First-principles data

Task: estimate the r²SCAN result for the H_i defect in PdInSb (F-43m).
Answer: binding energy of a single interstitial H atom -1.15 eV, volume occupied by a single inserted H atom 10.7 Å3 and change in total magnetization of the cell upon insertion of one H atom 0.00 μB

Task: estimate the r²SCAN result for the H_i defect in Y6Ni23 (R3m).
Answer: binding energy of a single interstitial H atom 0.42 eV and volume occupied by a single inserted H atom 1.5 Å3

Q: What does r²SCAN give for the H_i defect in Co4Si (P-1)?
A: The binding energy of a single interstitial H atom is -0.07 eV, the volume occupied by a single inserted H atom is 2.0 Å3, the change in total magnetization of the cell upon insertion of one H atom is -0.73 μB and the net magnetic moment reduction caused by one added H atom is 0.73 μB.

Q: What does r²SCAN give for interstitial H in Lu2Zr11C12 (P-1)?
A: The binding energy of a single interstitial H atom is 1.42 eV, the volume occupied by a single inserted H atom is -0.3 Å3 and the change in total magnetization of the cell upon insertion of one H atom is 0.00 μB.

Task: estimate the r²SCAN result for interstitial H in Y3Pt2Ga9 (Immm).
Answer: binding energy of a single interstitial H atom -0.07 eV, volume occupied by a single inserted H atom 6.4 Å3 and change in total magnetization of the cell upon insertion of one H atom 0.00 μB

Task: estimate the r2SCAN+rVV10 result for the H_i defect in PbInTe2 (R-3m).
Answer: binding energy of a single interstitial H atom -0.91 eV, volume occupied by a single inserted H atom 10.4 Å3 and change in total magnetization of the cell upon insertion of one H atom 0.00 μB

Task: estimate the r²SCAN result for interstitial H in CaLaPd2 (Pmc21).
Answer: binding energy of a single interstitial H atom 0.38 eV, volume occupied by a single inserted H atom 1.9 Å3 and change in total magnetization of the cell upon insertion of one H atom 0.00 μB

Task: estimate the r²SCAN result for the H_i defect in CaSn2Sb2 (R-3m) (remark: in a cell of 15 atoms).
Answer: binding energy of a single interstitial H atom -0.86 eV and volume occupied by a single inserted H atom 4.4 Å3

Q: What does r²SCAN give for interstitial H in Ti6Nb2C7 (P4332)?
A: The binding energy of a single interstitial H atom is 0.85 eV, the volume occupied by a single inserted H atom is -0.2 Å3 and the change in total magnetization of the cell upon insertion of one H atom is 0.00 μB.

Q: What does r²SCAN give for the H_i defect in FeCo7Si16 (Fm-3m)?
A: The binding energy of a single interstitial H atom is -0.51 eV, the volume occupied by a single inserted H atom is 2.0 Å3 and the change in total magnetization of the cell upon insertion of one H atom is 0.00 μB.

Q: What does r²SCAN give for interstitial H in W4BeB4 (C2/m) (remark: in a cell of 27 atoms)?
A: The binding energy of a single interstitial H atom is -1.67 eV and the volume occupied by a single inserted H atom is 2.6 Å3.

Q: What does r²SCAN give for the H_i defect in Mg2WMoN4 (Pbcm)?
A: The binding energy of a single interstitial H atom is -2.82 eV, the volume occupied by a single inserted H atom is 4.2 Å3 and the change in total magnetization of the cell upon insertion of one H atom is 1 μB.

Task: estimate the r²SCAN result for the H_i defect in Fe3Sn (Pm-3m) (remark: in a cell of 8 atoms).
Answer: binding energy of a single interstitial H atom 0.03 eV and volume occupied by a single inserted H atom 1.2 Å3

Q: What does r²SCAN give for interstitial H in ScAlO3 perovskite (Pnma)?
A: The binding energy of a single interstitial H atom is -3.59 eV, the volume occupied by a single inserted H atom is 3.0 Å3 and the change in total magnetization of the cell upon insertion of one H atom is 1 μB.

Task: estimate the r²SCAN result for interstitial H in VReSi4 (P21/m).
Answer: binding energy of a single interstitial H atom -0.82 eV, volume occupied by a single inserted H atom 2.4 Å3 and change in total magnetization of the cell upon insertion of one H atom 0.00 μB

Task: estimate the r²SCAN result for interstitial H in YAlO3 (Pnma).
Answer: binding energy of a single interstitial H atom -3.53 eV, volume occupied by a single inserted H atom 3.8 Å3 and change in total magnetization of the cell upon insertion of one H atom 1 μB

Task: estimate the r²SCAN result for interstitial H in TiVMoN3 (P21/m).
Answer: binding energy of a single interstitial H atom -1.33 eV, volume occupied by a single inserted H atom 2.6 Å3 and change in total magnetization of the cell upon insertion of one H atom 0.00 μB

Task: estimate the r²SCAN result for the H_i defect in Gd3Co (Pnma).
Answer: binding energy of a single interstitial H atom 0.86 eV, volume occupied by a single inserted H atom 7.4 Å3 and change in total magnetization of the cell upon insertion of one H atom 0.48 μB

Q: What does r²SCAN give for the H_i defect in Ti2TaAl9 (I4/mmm) (remark: in a cell of 24 atoms)?
A: The binding energy of a single interstitial H atom is -0.25 eV and the volume occupied by a single inserted H atom is 1.7 Å3.

Task: estimate the r²SCAN result for the H_i defect in Ru3Ir2ZnSi4 (C2/m).
Answer: binding energy of a single interstitial H atom -1.74 eV and volume occupied by a single inserted H atom 4.5 Å3

Q: What does r²SCAN give for interstitial H in Li4Ir3Al5 (Imm2)?
A: The binding energy of a single interstitial H atom is -0.13 eV, the volume occupied by a single inserted H atom is 4.0 Å3 and the change in total magnetization of the cell upon insertion of one H atom is 0.00 μB.

Task: estimate the r²SCAN result for the H_i defect in LiAlW2N4 (Pnnm) (remark: may include the filling of a band).
Answer: binding energy of a single interstitial H atom -2.59 eV

Task: estimate the LDA result for the H_i defect in SrRh6As4 (P-6m2).
Answer: binding energy of a single interstitial H atom -0.41 eV, volume occupied by a single inserted H atom 3.1 Å3 and change in total magnetization of the cell upon insertion of one H atom 0.00 μB

Q: What does r2SCAN+U give for the H_i defect in Mg7FeO8 (Fm-3m)?
A: The binding energy of a single interstitial H atom is -3.03 eV, the volume occupied by a single inserted H atom is 5.4 Å3 and the change in total magnetization of the cell upon insertion of one H atom is 1 μB.